Calculated properties

When hexagonal Nb2SnB (niobium tin boride) (P6_3/mmc) is calculated with DFT-r2SCAN, the resistivity at 300 K of a square wire 8 nm wide in r2SCAN is 31.8 μΩ cm.
We ran phonons alone in r2SCAN, at 300 K on hexagonal intermetallic NaCd2 (P6/mmm) and found that its mean free path of electrons at 300 K in r2SCAN is 10.6 nm.
When tetragonal BiThTe (bismuth thorium telluride) (P4/nmm) is calculated with DFT-r2SCAN, the density is 9.97 g/cm³, the energy above competing phases is -28 meV/atom, the cohesive energy is 4.57 eV/atom and the states at Fermi level is 0.42 per eV per atom.
When TaO(PO4) (Imm2) is calculated with DFT-r2SCAN, the hydrostatic piezoelectric coefficient is 18.4 pC/N, the least principal strain coefficient in a field along the polar axis is -14.6 pC/N, the largest piezoelectric shear coefficient is 35.7 pC/N and the largest coupling of a shear thickness vibration is 33.4 %.
When chalcopyrite BeSiN2 (I-42d) is calculated with DFT-r2SCAN, the formation energy is -1.4 eV/atom.
When Cu3GaTe2I2 (P-4m2) is calculated with DFT-HSE06, the formation energy is -0.4 eV/atom.
When LiPb3 (Pm-3m) is calculated with linear response in PBEsol, with spin-orbit coupling, the electron-phonon coupling λ, with spin-orbit coupling is 1.34.
Experimentally, ZnIn2S4 (layered hexagonal) has a density of 4.38 g/cm³. We ran DFT-r2SCAN on hexagonal indium zinc sulfide (P3m1) and found that its density is 4.33 g/cm³, its energy above competing phases is 68 meV/atom and its cohesive energy is 3.34 eV/atom.
We ran DFT-r2SCAN on rhombohedral SrPb2P2 (strontium lead phosphide) (R-3m) and found that its formation energy is -0.6 eV/atom.
When tetragonal CaPt4Si4 (calcium platinum silicide) (I422) is calculated with DFT-r2SCAN, the formation energy is -0.9 eV/atom.
We ran phonons alone in PBEsol, at 300 K on KSr2Cu2I2 (P-6m2) and found that its mean free path of electrons at 300 K is 11.2 nm.
When LiRaF3 (Pm-3m) is calculated with r2SCAN, of the electrons alone, at long wavelengths, the refractive index is 1.596 and the birefringence is 0.000.
When MgHg2Cd3Zn2 (Amm2) is calculated with DFT-r2SCAN, the volume is 20 Å³/atom.
When Na2Li4S3 (I4/mmm) is calculated with r2SCAN+rVV10, the density is 1.89 g/cm³, the energy above competing phases is 2 meV/atom and the cohesive energy is 3.44 eV/atom.
We ran r2SCAN+rVV10 with independent particles and HSE06's gap, at long wavelengths on Tc3O8F5 (P-1) and found that its long-wave birefringence by independent particles is 0.266 and its long-wave refractive index by independent particles is 2.23.
We ran r2SCAN+U on orthorhombic rubidium hexafluorocobaltate(III) (Rb3CoF6) (Immm) and found that its volume is 19 Å³/atom.